DFT results

orthorhombic AlGaNi2CoFeHf2 in Pmm2
functional: PBEsol+DMFT
largest lasting moment of a d shell in the paramagnet: 0.669 μB
largest instantaneous moment of a d shell: 1.775 μB
mass enhancement of the quasiparticles: 1.650

trigonal Al2Fe3Mn in P-3m1
functional: PBEsol+DMFT
largest lasting moment of a d shell in the paramagnet: 2.917 μB
largest instantaneous moment of a d shell: 3.235 μB

Ba2LaCoO6 in Fm-3m, +1% biaxial strain in the (001) plane
functional: PBEsol+DMFT
largest lasting moment of a d shell in the paramagnet: 1.958 μB
largest instantaneous moment of a d shell: 2.318 μB

hexagonal Fe5Si in P-62m
functional: PBEsol+DMFT
largest lasting moment of a d shell in the paramagnet: 0.784 μB
largest instantaneous moment of a d shell: 1.921 μB
mass enhancement of the quasiparticles: 2.046

tetragonal AlCu14Mn in P4/mmm
functional: PBEsol+DMFT
largest lasting moment of a d shell in the paramagnet: 3.523 μB
largest instantaneous moment of a d shell: 3.651 μB

CoAgAl5 in R3m
functional: PBEsol+DMFT
largest lasting moment of a d shell in the paramagnet: 0.362 μB
largest instantaneous moment of a d shell: 1.403 μB
mass enhancement of the quasiparticles: 1.426

rhombohedral VSeS in R-3m
functional: PBEsol+DMFT
largest lasting moment of a d shell in the paramagnet: 0.481 μB
largest instantaneous moment of a d shell: 1.904 μB
mass enhancement of the quasiparticles: 1.455

tetragonal MnSrSb2 in P4/nmm, +0.75% equibiaxial strain in (001)
functional: PBEsol+DMFT
largest lasting moment of a d shell in the paramagnet: 4.690 μB
largest instantaneous moment of a d shell: 4.726 μB